{"compound": "free-standing (111) slab of polar orthorhombic (Pca21) HfO2 with 6 cation layers", "system": "polar axis along c, 1×2 supercell (90 Å²) with 2 OH⁻ adsorbed on the positive surface and 2 H⁺ on the negative surface, 2 Y substituting for Hf and 1 oxygen vacancy, dopants in the outermost cation layer of the negative polar surface", "method": "PBEsol on r2SCAN+rVV10 geometries", "remark": "not checked against measurements; sensitive to the arrangement of H", "change in the vacuum level difference across the slab relative to the undoped slab (positively polarised face minus negatively polarised face) [eV]": 0.44}